First-principles data

Within r2SCAN+rVV10, Cs2 Li1 N1 Se6 W2 (P4̄2₁m) is found to have a density of 4.67 g/cm³, an energy above competing phases of 99 meV/atom and a cohesive energy of 4.24 eV/atom. H2 Ra1 (Fm3̄m) was studied in r2SCAN meta-GGA, where its density equals 5.37 g/cm³, its energy above competing phases equals 35 meV/atom and its cohesive energy equals 2.55 eV/atom. Al1 As2 Cs2 Li1 (Pmma) was studied in optB86b-vdW, where its density equals 3.95 g/cm³ and its energy above competing phases equals 156 meV/atom. Within r2SCAN+rVV10, Re1 Te3 (I4mm) is found to have a density of 7.38 g/cm³, an energy above competing phases of 144 meV/atom, a cohesive energy of 3.89 eV/atom and a states at Fermi level of 0.22 per eV per atom. Within r2SCAN+U, Mg8 Ni15 O24 Rh1 (Cm) is found to have a density of 5.79 g/cm³. C3 Ir2 Ti4 (P3̄m1) was studied in r2SCAN meta-GGA, where its density equals 9.56 g/cm³, its energy above competing phases equals 155 meV/atom, its cohesive energy equals 6.99 eV/atom and its states at Fermi level equals 0.29 per eV per atom. Within r2SCAN+rVV10, Cd31 Re1 Se8 Te24 (Cmm2) is found to have a density of 5.82 g/cm³, an energy above competing phases of 67 meV/atom and a cohesive energy of 2.54 eV/atom. Within r2SCAN meta-GGA, As1 Ge8 Sb2 Te5 Zr8 (Cmm2) is found to have a density of 7.35 g/cm³, a cohesive energy of 4.80 eV/atom and a states at Fermi level of 0.214 per eV per atom. Eu1 Hg7 S8 Se8 Zn8 (R3m) was studied in HSEsol, where its density equals 6.39 g/cm³ and its energy above competing phases equals 99 meV/atom. Ba3 Mg1 O8 Si2 (P3̄) was studied in r2SCAN meta-GGA, where its density equals 5.18 g/cm³, its energy above competing phases equals 4 meV/atom and its cohesive energy equals 6.05 eV/atom. Within r2SCAN meta-GGA, B4 Sc3 Si1 (P6̄m2) is found to have a density of 3.51 g/cm³, an energy above competing phases of 116 meV/atom, a cohesive energy of 5.97 eV/atom and a states at Fermi level of 0.43 per eV per atom. WMo2GeSi5 (Cmmm) was studied in r2SCAN meta-GGA, where its density equals 7.96 g/cm³, its energy above competing phases equals 27 meV/atom, its cohesive energy equals 5.49 eV/atom and its states at Fermi level equals 0.07 per eV per atom. Within r2SCAN meta-GGA, Au2 C2 N1 Ti4 (P3̄m1) is found to have a density of 9.22 g/cm³, an energy above competing phases of 29 meV/atom, a cohesive energy of 6.10 eV/atom and a states at Fermi level of 0.64 per eV per atom. Cu1 H5 K1 La1 (Ama2) was studied in r2SCAN meta-GGA, where its density equals 3.56 g/cm³, its energy above competing phases equals 36 meV/atom and its cohesive energy equals 2.95 eV/atom. Within r2SCAN meta-GGA, Ni6 Sn6 V5 (Cm) is found to have a density of 7.49 g/cm³, an energy above competing phases of 76 meV/atom, a cohesive energy of 4.30 eV/atom and a states at Fermi level of 0.20 per eV per atom. Within r2SCAN meta-GGA, Ti4Ta2Ga3C4 (P-6m2) is found to have a density of 7.75 g/cm³, an energy above competing phases of 16 meV/atom, a cohesive energy of 6.46 eV/atom and a states at Fermi level of 0.41 per eV per atom.